First-principles data

Calculations on the ligand-elimination step Cu(CH3)* + H* → Cu* + CH4* on Cu(111) with rev-vdW-DF2 (remark: the saddle is only one stage's, and another may be higher; DFT didn't follow the whole path) yield a transition-state Cu–C bond length for the bond being broken of 1.98 Å, a transition-state C–H distance for the bond being formed of 1.87 Å, an abs(ν_imag) at the TS, rigid slab of 672 1/cm, a net atomic Bader charges summed over the adsorbate in the transition state of 0.11 e and a ZPE difference between transition state and initial state of -0.04 eV.